First-principles data

Compound & Symmetry & Theory & Bulk modulus B_0 [GPa] \\
\hline
RbLi2YF6 & P21/m & DFT (r2SCAN) & 51 \\
chalcopyrite AgAlTe2 & - & r2SCAN+rVV10 & 50 \\
KB2O3F & P3, No. 143 & DFT (r2SCAN) & 56 \\
PtSnS & Pca21, No. 29 & r2SCAN+rVV10 & 132 \\